Calculated properties

Crystal  Symmetry  Theory  S-site V$_{zz}$ [×10²¹ V/m²]  EFG asymmetry parameter η at the S site  Unsigned quadrupole coupling constant (QCC) of S [MHz]  Highest S NQR frequency [MHz]
monoclinic C$_4$H$_{10}$HgS$_2$  C2/c  r²SCAN+rVV10  -18.6  0.73  31.3  17.0